Simulation summary

Q: What does PW91 give for Ga1 O6 Sc3 (space group R-3) (remark: doubtful: it includes the strain energy of another functional's geometry)?
A: The energy of mixing from Sc2O3 and Ga2O3 in the R-3 structure is 18.14 meV/atom.

Q: What does PBEsol give for ordered Ta<sub>0.25</sub>Nb<sub>0.75</sub>O<sub>2</sub> (space group Pmmm)?
A: The energy of formation is -2.6 eV/atom.

Q: What does PBEsol give for RuWO5 (space group Amm2)?
A: The volume is 13 Å³/atom.

Task: estimate the PBE result for neutral antisite Ca on the Bi sublattice (Ca<sub>Bi</sub>) in Ag4 Bi2 Ca1 (space group R-3m) (supercell size: 28 atoms).
Answer: mean outward shift of the defect site's first shell of neighbours 0.071 Å and largest shift of a host atom 0.581 Å

Task: estimate the PBEsol result for Ag2FeNi3O8 (space group R-3m).
Answer: energy of formation -0.8 eV/atom

Q: What does optB86b-vdW give for the (110) surface of PtAgCuZn (space group Pmm2) (8.9 Å film)?
A: The density of states within about 0.2 eV of the Fermi level is 0.366 states/eV per atom.

Q: What does MACE-MPA-0 (machine-learned potential) give for Fe1 Mn1 Ni2 (space group Pmmm) (remark: not the ground state)?
A: The lowest optical phonon at the zone centre (negative if imaginary) is 140.1 cm⁻¹.

Task: estimate the LDA result for ordered ZnS<sub>0.75</sub>Se<sub>0.25</sub> (space group Pm).
Answer: theoretical widest gap near the Fermi level 1.637 eV and theoretical gap between filled and empty levels 1.637 eV

Task: estimate the optB88-vdW result for Sb substituting for S (site 1 of 4) in Sn3PtS8 (space group P-1) (1 in 16) (remark: doubtful: the moment doesn't fit the electron count, so bands are partly filled on this k-mesh).
Answer: net spin moment of the cell 0.746 μB and largest spin moment on one atom 0.150 μB

Task: estimate the HSE06 result for Ge2 O6 Sn1(001) (space group C2/c) (10.6 Å thin film).
Answer: theoretical band gap 2.8 eV

Q: What does PBE give for Al3 Cu1 Ni2(010) (space group Cmmm) (18.4 Å thin film)?
A: The density of states within about 0.2 eV of the Fermi level is 0.339 states/eV per atom.

Task: estimate the PBE+D2 result for niobium disulfide (space group P-3m1).
Answer: density of states within about 0.2 eV of the Fermi level 0.535 states/eV per atom and mean Fermi velocity 4.894 10⁵ m/s

Task: estimate the PBE result for Cd1 Pb1 Te2(11-20) (space group R-3m) (6.7 Å thin film).
Answer: ionization energy 4.6 eV

Q: What does r2SCAN give for a neutral Sn vacancy (site 1 of 2) in Sn2GeSi5 (space group R3m) (32-atom cell)?
A: The density of states within about 0.4 eV of the Fermi level is 0.112 states/eV per atom.

Task: estimate the PBEsol result for neutral antisite Si on the Ge sublattice (Si<sub>Ge</sub>) in C1 Ge1 Si2 (space group P-4m2) (32-atom supercell, referenced to the pure elements).
Answer: defect formation energy -0.2 eV

Task: estimate the PBEsol result for calcium copper oxychloride(100) (space group I4/mmm) (7.7 Å thin film).
Answer: mean distance to the nearest neighbour 2.257 Å, distance between the film's outermost nuclei 6.768 Å and shortest distance between two atoms 1.897 Å

Q: What does PBE give for SrPbZrTiO6 (space group I-4)?
A: The volume is 13 Å³/atom.

Task: estimate the MACE-MPA-0 (machine-learned potential) result for In2TeSe (space group P4/mmm).
Answer: volume 29 Å³/atom

Task: estimate the PBEsol result for a neutral Zn-on-In antisite in ScZnInO4 (space group R3m) (28-atom cell).
Answer: mean outward shift of the defect site's first shell of neighbours -0.032 Å and largest shift of a host atom 0.068 Å

Q: What does PBE give for cobalt aluminide(100) (space group Pmmn) (8.0 Å thin film)?
A: The density of states within about 0.2 eV of the Fermi level is 0.983 states/eV per atom, the spin polarisation near the Fermi level is -32.61 % and the largest spin moment on one atom is 1.097 μB.

Q: What does PET-OMat-S (machine-learned potential) give for ordered PbS<sub>0.8</sub>Se<sub>0.2</sub> (space group Immm)?
A: The shear modulus (Hill average) is 25.06 GPa, the Young's modulus (Hill average) is 64.28 GPa, the Poisson's ratio (Hill average) is 0.282, the longitudinal speed of sound in a polycrystal is 3.328 km/s, the transverse speed of sound in a polycrystal is 1.833 km/s and the elastic Debye temperature is 201.1 K.

Q: What does rVV10 give for Ge at the Sb position (Ge<sub>Sb</sub>) in Bi4 Sb2 Te9 (space group P-1) (1-in-4 replacement)?
A: The substitution energy is 0.3 eV.

Q: What does PBE give for the (001) surface of TiRuSi (space group Pnma) (7.2 Å film)?
A: The mean distance to the nearest neighbour is 2.435 Å, the distance between the film's outermost nuclei is 5.721 Å and the shortest distance between two atoms is 2.343 Å.

Q: What does LDA give for a neutral Ge vacancy (site 2 of 2) in Ge3Si3N8 (space group C2) (28-atom cell)?
A: The net spin moment of the cell is 4 μB and the largest spin moment on one atom is 0.440 μB.

Q: What does r2SCAN give for a neutral O vacancy (V<sub>O</sub>) (next to 2 Ru) in K2 Mo1 O6 Ru1 (space group P4/mmm) (supercell size: 30 atoms)?
A: The density of states within about 0.4 eV of the Fermi level is 0.334 states/eV per atom.

Task: estimate the PBEsol result for LiNbO3-type lithium tantalate(11-20) (10.3 Å thin film).
Answer: mean distance to the nearest neighbour 1.897 Å, distance between the film's outermost nuclei 9.679 Å and shortest distance between two atoms 1.794 Å

Q: What does WC give for nickel disulfide(001) (space group Pnma) (11.1 Å thin film)?
A: The work function is 5.0 eV.

Task: estimate the rSCAN result for hcp magnesium(0001) (space group P6<sub>3</sub>/mmc) (7.7 Å thin film) (remark: doubtful: it includes the strain energy of another functional's geometry).
Answer: surface energy 0.6 J/m2
As measured, Mg (P63/mmc) has a mean surface energy of 0.79 J/m².

Q: What does PBEsol give for a nanosheet of ordered AlTa<sub>0.75</sub>Nb<sub>0.25</sub>Te<sub>4</sub>?
A: The energy of formation is -0.2 eV/atom.

Q: What does SevenNet-0 (machine-learned potential) give for a neutral Li interstitial in LiBiF6 (space group R-3) (32-atom cell, from the pure elements)?
A: The defect formation energy is -5.1 eV.

Task: estimate the PBE+D3(BJ) result for ordered In<sub>0.5</sub>Al<sub>0.5</sub>S<sub>0.375</sub>Se<sub>0.625</sub> (space group Pm).
Answer: mean distance from Al to its 4 nearest neighbours 2.480 Å

Q: What does PBEsol give for ordered ZnS<sub>0.5</sub>Se<sub>0.5</sub> (space group P3m1)?
A: The lattice constant a is 3.875 Å and the lattice constant c is 6.371 Å.